DFT results

| Compound | Symmetry | Theory | Result |
|---|---|---|---|
| Li2ZrN2 | P-3m1 | r2SCAN meta-GGA | electron Fröhlich coupling constant α 1.69; Fröhlich polaron binding energy for electrons 126.7 meV; Fröhlich hole–LO-phonon coupling constant α 1.38; Eb of the large hole polaron 102.8 meV; average energy of the polar LO modes 73 meV; ε∞ (polaron model input) 6.81 |
| CaY₂Te₄ | Fd3̄m | r2SCAN+rVV10 | electron Fröhlich coupling constant α 1.38; Fröhlich polaron binding energy for electrons 32.9 meV; Fröhlich hole–LO-phonon coupling constant α 2.09; Eb of the large hole polaron 50.5 meV; average energy of the polar LO modes 23 meV; static dielectric constant used in the polaron calculation 11.9 |
| Y2Se2S | Immm | r2SCAN+rVV10 | electron Fröhlich coupling constant α 1.31; Fröhlich polaron binding energy for electrons 45.2 meV; Fröhlich hole–LO-phonon coupling constant α 1.34; Eb of the large hole polaron 46.4 meV; average energy of the polar LO modes 34 meV; static dielectric constant used in the polaron calculation 14.8 |
| anatase TiO₂ | I4₁/amd | r2SCAN meta-GGA | electron Fröhlich coupling constant α 1.51; Fröhlich polaron binding energy for electrons 148.7 meV; Fröhlich hole–LO-phonon coupling constant α 2.34; Eb of the large hole polaron 235.7 meV; ε∞ (polaron model input) 6.01; static dielectric constant used in the polaron calculation 47.0 |